Computed values

RS-DDH predicts that a neutral I vacancy in H6CdI2C2N2O2 (P-1) (30-atom cell) has a computed HOMO-LUMO gap of 2.070 eV, a total spin moment ms of the cell of 1 μ_B and a highest spin magnetic moment among all atomic sites of 0.312 μ_B.

HSE06 predicts that monoclinic Ga5SnP2As2Sb2 (#8) (far pair) has a computed HOMO-LUMO gap of 0.000 eV.

DD-r2SCANH predicts that an Al substitutional on Cu (Al_Cu) in monoclinic RaCuB2O5 (#5) (20% Al) (remark: doubtful: the k-mesh, or the interpolation on it, may be too coarse) has a computed HOMO-LUMO gap of 0.723 eV.

r²SCAN predicts that an In substitutional on Pb (In_Pb) in monoclinic PbBiO2F (#11) (1 in 6) has a computed HOMO-LUMO gap of 0.815 eV.

B3PW91 gives a Na substitutional on vanadium (Na_V) (site 2 of 4) in triclinic SrV4O10 (#2) (1 in 8) a computed HOMO-LUMO gap of 2.149 eV, a total spin moment ms of the cell of 2 μ_B and a highest spin magnetic moment among all atomic sites of 0.866 μ_B.

DD-RSH-CAM gives an As substitutional on S (As_S) (5-fold site) in monoclinic Y2OS2 (#14) (1 in 16) a computed HOMO-LUMO gap of 1.943 eV, a total spin moment ms of the cell of 1 μ_B and a highest spin magnetic moment among all atomic sites of 0.327 μ_B.

vdW-DF3-opt1 predicts that a neutral Sn interstitial in SnSi2 (P2/m) (24-atom cell) has a computed HOMO-LUMO gap of 0.000 eV.

PBEsol gives a neutral P vacancy (site 4 of 4) in In2GaBP4 (Pm) (32-atom cell) a computed HOMO-LUMO gap of 0.000 eV.

PBEsol predicts that a neutral I interstitial in InPb2I5 (Fmmm) (32-atom cell) has a computed HOMO-LUMO gap of 0.000 eV.

PBEsol predicts that a neutral vacant As site (Va_As) in trigonal Ga6N2P3As (#156) (48-atom cell) has a computed HOMO-LUMO gap of 0.000 eV.

HSE06 predicts that a Ge substitutional on P (Ge_P) in trigonal CsNaPH (#156) (25% Ge) (remark: doubtful: the cells may differ in a second way, such as a distortion that only some of them made, so their differences needn't come from the stated change) has a computed HOMO-LUMO gap of 0.515 eV.

AM05 predicts that trigonal LuPdAs (#157) has a computed HOMO-LUMO gap of 0.000 eV.